Calculated properties

- tetragonal RbSrAs in P4/nmm: WC lowest optical phonon frequency at Γ (imaginary shown as negative) 26.08 cm-1
- tetragonal AgCaAsO4 in I-4: GGA-PBEsol lowest optical phonon frequency at Γ (imaginary shown as negative) 37.57 cm-1